KGd2CuS4 (space group Cmcm) was studied in r2SCAN, where its net magnetic moment μ equals 0.00 μB/atom.